Calculated properties

When CaCu2In (P4/mmm, no. 123) is calculated with GAM, the volume per atom is 20.5 Å3/atom. When BaAuGe2 (R-3m, no. 166) is calculated with AM05, the average DOS within approximately ±0.2 eV of the Fermi level is 0.329 states/eV per atom and the average Fermi velocity is 6.730 10⁵ m/s.